Calculated properties

F interstitial in amorphous Ga2O3, Fermi level at the conduction band minimum, against ½F2 by HSE06 (remark: a learned potential made the glass; not checked against measurements) → standard deviation over sites of the formation energy (charge -1) 0.28 eV